First-principles data

Task: estimate the rev-vdW-DF2 result for CH₃CH₂OH(a) → CH₃CHOH(a) + H(a) on the Ir(111) surface with a preadsorbed fluorine density of 11.6 atoms/nm² (surface cell area 1.03 nm²).
Answer: C-H bond length in the transition state (breaking bond) 1.65 angstrom, magnitude of the TS imaginary frequency with the slab atoms held fixed 491 1/cm, net Bader charge of the adsorbate at the transition state 0.48 e and ΔZPE‡ (forward) -0.11 eV

Task: estimate the rev-vdW-DF2 result for c-[C(C(CH₃)₂)CHCHC(CH₃)CHCH]* → c-[C(C(CH₂)(CH₃))CHCHC(CH₃)CHCH]* + H* on Ru(10-11).
Answer: C-H bond length in the transition state (breaking bond) 1.44 angstrom, magnitude of the TS imaginary frequency with the slab atoms held fixed 680 1/cm, net Bader charge of the adsorbate at the transition state -0.50 e and ΔZPE‡ (forward) -0.14 eV

Q: What does rev-vdW-DF2 give for the reaction CCHO* + O* → CCO* + OH* on Mo(321)?
A: The C-H bond length in the transition state (breaking bond) is 1.56 angstrom, the forming H-O bond distance at the TS is 1.19 angstrom, the magnitude of the TS imaginary frequency with the slab atoms held fixed is 1314 1/cm, the net Bader charge of the adsorbate at the transition state is -2.50 e and the ΔZPE‡ (forward) is -0.15 eV.

Q: What does rev-vdW-DF2 give for CCHCHCHCCH₂CH₂CO* + O* → CCHCHCHCCHCH₂CO* + OH* on Rh(211)?
A: The C-H bond length in the transition state (breaking bond) is 1.43 angstrom, the forming H-O bond distance at the TS is 1.26 angstrom, the magnitude of the TS imaginary frequency with the slab atoms held fixed is 1565 1/cm, the net Bader charge of the adsorbate at the transition state is -1.54 e and the ΔZPE‡ (forward) is -0.17 eV.